{"formula": "gaseous SiCl2(NMe2)", "case": "name: dichloro(dimethylamido)silicon", "xc": "ωB97X-D3(BJ)", "zero-point energy correction [eV]": 2.369}
{"formula": "gaseous BF(NH2)2⁺", "case": "doublet, cation of: diaminofluoroborane", "xc": "ωB97X-D3(BJ)", "zero-point energy correction [eV]": 1.622, "minimum harmonic frequency ω_min [cm⁻¹]": 306, "largest harmonic wavenumber [cm⁻¹]": 3623}
{"formula": "gaseous Ir(hfac)(CO)", "case": "name: carbonyl(hexafluoroacetylacetonato)iridium", "xc": "ωB97X-D3(BJ)", "zero-point energy correction [eV]": 2.110}
{"formula": "gaseous SbO⁻", "case": "triplet, anion of: antimony monoxide", "xc": "ωB97X-D3(BJ)", "zero-point energy correction [eV]": 0.048, "ω_harm [cm⁻¹]": 779}
{"formula": "gaseous As(NH2)3⁺", "case": "doublet, cation of: triaminoarsine", "xc": "ωB97X-D3(BJ)", "zero-point energy correction [eV]": 2.154}
{"formula": "gaseous MnI(CO)2⁻", "case": "quartet, anion of: dicarbonyliodomanganese", "xc": "ωB97X-D3(BJ)", "zero-point energy correction [eV]": 0.409, "minimum harmonic frequency ω_min [cm⁻¹]": 57, "largest harmonic wavenumber [cm⁻¹]": 1994}
{"formula": "gaseous SnMe3(SMe)", "case": "name: (methanethiolato)trimethyltin", "xc": "ωB97X-D3(BJ)", "zero-point energy correction [eV]": 4.025}
{"formula": "gaseous SiH3(SH)⁻", "case": "doublet, anion of: (sulfanyl)silane", "xc": "ωB97X-D3(BJ)", "remark": "the ion is at best metastable", "zero-point energy correction [eV]": 0.828, "minimum harmonic frequency ω_min [cm⁻¹]": 178, "largest harmonic wavenumber [cm⁻¹]": 2754}
{"formula": "gaseous VCl3(NHMe)⁺", "case": "singlet, cation of: trichloro(methylamido)vanadium", "xc": "ωB97X-D3(BJ)", "remark": "the ion is at best metastable", "zero-point energy correction [eV]": 1.612}
{"formula": "gaseous Mo(CO)4(OH2)⁺", "case": "doublet, cation of: aquatetracarbonylmolybdenum", "xc": "ωB97X-D3(BJ)", "zero-point energy correction [eV]": 1.586}
{"formula": "gaseous BrCN", "case": "name: cyanogen bromide", "xc": "ωB97X-D3(BJ)", "zero-point energy correction [eV]": 0.231}
{"formula": "gaseous BMeI⁻", "case": "singlet, anion of: iodo(methyl)boron", "xc": "ωB97X-D3(BJ)", "zero-point energy correction [eV]": 1.014, "minimum harmonic frequency ω_min [cm⁻¹]": 118, "largest harmonic wavenumber [cm⁻¹]": 3084}
{"formula": "gaseous InH(OtBu)⁺", "case": "singlet, cation of: (tert-butoxo)hydridoindium", "xc": "ωB97X-D3(BJ)", "zero-point energy correction [eV]": 3.602}
{"formula": "gaseous BEt2⁺", "case": "singlet, cation of: diethylboron", "xc": "ωB97X-D3(BJ)", "zero-point energy correction [eV]": 3.623}
{"formula": "gaseous OsMe⁺", "case": "quintet, cation of: methylosmium", "xc": "ωB97X-D3(BJ)", "zero-point energy correction [eV]": 0.944, "minimum harmonic frequency ω_min [cm⁻¹]": 579, "largest harmonic wavenumber [cm⁻¹]": 3130}
{"formula": "gaseous RuCp(dmpd)⁺", "case": "doublet, cation of: (cyclopentadienyl)(2,4-dimethylpentadienyl)ruthenium", "xc": "ωB97X-D3(BJ)", "zero-point energy correction [eV]": 6.769}
{"formula": "gaseous ZrCl4(NMe3)⁺", "case": "doublet, in loosely held pieces, cation of: tetrachloro(trimethylamine)zirconium", "xc": "ωB97X-D3(BJ)", "zero-point energy correction [eV]": 3.419}
{"formula": "gaseous GaH(NMe2)⁺", "case": "singlet, cation of: (dimethylamido)hydridogallium", "xc": "ωB97X-D3(BJ)", "zero-point energy correction [eV]": 2.448}
{"formula": "gaseous AlF2I⁺", "case": "doublet, cation of: difluoroiodoaluminium", "xc": "ωB97X-D3(BJ)", "zero-point energy correction [eV]": 0.162}
{"formula": "gaseous Fe(CO)2", "case": "name: dicarbonyliron", "xc": "ωB97X-D3(BJ)", "zero-point energy correction [eV]": 0.416, "minimum harmonic frequency ω_min [cm⁻¹]": 71, "largest harmonic wavenumber [cm⁻¹]": 2192}
{"formula": "gaseous SnBr⁻", "case": "triplet, anion of: tin monobromide", "xc": "ωB97X-D3(BJ)", "zero-point energy correction [eV]": 0.012, "ω_harm [cm⁻¹]": 188}
{"formula": "gaseous GaCl2(NHtBu)⁺", "case": "doublet, cation of: (tert-butylamido)dichlorogallium", "xc": "ωB97X-D3(BJ)", "remark": "the ion is at best metastable", "zero-point energy correction [eV]": 3.817}
{"formula": "gaseous Si(OSiH3)⁻", "case": "triplet, anion of: (siloxo)silicon", "xc": "ωB97X-D3(BJ)", "zero-point energy correction [eV]": 0.789, "minimum harmonic frequency ω_min [cm⁻¹]": 114, "largest harmonic wavenumber [cm⁻¹]": 2195}
{"formula": "gaseous PHBr2⁻", "case": "doublet, anion of: dibromophosphine", "xc": "ωB97X-D3(BJ)", "zero-point energy correction [eV]": 0.247}
{"formula": "gaseous SbH2Br⁺", "case": "doublet, rearranged, cation of: bromodihydridoantimony", "xc": "ωB97X-D3(BJ)", "zero-point energy correction [eV]": 0.382}
{"formula": "gaseous MgCl(NCO)⁻", "case": "doublet, anion of: chloro(isocyanato)magnesium", "xc": "ωB97X-D3(BJ)", "zero-point energy correction [eV]": 0.378, "minimum harmonic frequency ω_min [cm⁻¹]": 41, "largest harmonic wavenumber [cm⁻¹]": 2313}
{"formula": "gaseous POCl2⁺", "case": "singlet, cation of: dichlorooxophosphorus", "xc": "ωB97X-D3(BJ)", "zero-point energy correction [eV]": 0.226}
{"formula": "gaseous Ta(NtBu)(NMe2)3⁻", "case": "doublet, anion of: (tert-butylimido)tris(dimethylamido)tantalum", "xc": "ωB97X-D3(BJ)", "remark": "the ion is at best metastable", "zero-point energy correction [eV]": 10.043}
{"formula": "gaseous GeMe3⁺", "case": "singlet, cation of: trimethylgermanium", "xc": "ωB97X-D3(BJ)", "zero-point energy correction [eV]": 2.972}
{"formula": "gaseous Hf(vinyl)(OMe)3", "case": "name: trimethoxo(vinyl)hafnium", "xc": "ωB97X-D3(BJ)", "zero-point energy correction [eV]": 4.515}
{"formula": "gaseous TeF2", "case": "name: tellurium difluoride", "xc": "ωB97X-D3(BJ)", "zero-point energy correction [eV]": 0.094}
{"formula": "gaseous MnCl(CO)5⁻", "case": "doublet, anion of: pentacarbonylchloromanganese", "xc": "ωB97X-D3(BJ)", "zero-point energy correction [eV]": 1.162}